Calculated properties

Cs2LiSbCl6 (Fm-3m)
functional: r²SCAN
magnetic moment per atom: 0.00 μ_B/atom

ordered Mg0.8Cd0.2O (C2/m)
functional: r²SCAN
magnetic moment per atom: 0.00 μ_B/atom

rock-salt SrS
functional: r²SCAN
magnetic moment per atom: 0.00 μ_B/atom

ordered Ga0.25Al0.75As (P-43m)
functional: r²SCAN
magnetic moment per atom: 0.00 μ_B/atom

Sc5Hf3N8 (R-3m)
functional: r²SCAN
magnetic moment per atom: 0.00 μ_B/atom

Ba2SrWO6 (C2/m)
functional: r²SCAN
magnetic moment per atom: 0.00 μ_B/atom

As2I4 (P-1)
functional: r2SCAN+rVV10
magnetic moment per atom: 0.00 μ_B/atom

Li2CrF6 (P2_1/c)
functional: r2SCAN+U
remark: the magnetic order is undecided
magnetic moment per atom: 0.22 μ_B/atom